Computed values

gaseous ReOF5⁻, doublet, anion of: pentafluorooxorhenium by ωB97X-D3(BJ) → largest F–Re–O bond angle 180 °
gaseous ReOF3, name: trifluorooxorhenium by ωB97X-D3(BJ) → largest F–Re–O bond angle 126 °